Computed values

Crystal	Space group	Functional	Remark	Energy of mixing ΔE_mix (reference states: Si3Ge2Sn and Si3C2Sn, both in space group Cm) [meV per atom]
Si6Ge3CSn2	Cm	r2SCAN	doubtful: the cell and its end members may not have kept one structure	60.33